DFT results

hexagonal HfLu (P-6m2, #187)
functional: GGA-PBE
mean atomic volume: 25.2 Å³/atom

TiCoAl2 (R-3m)
functional: PET-OMat-S (machine-learned potential)
mean atomic volume: 14.5 Å³/atom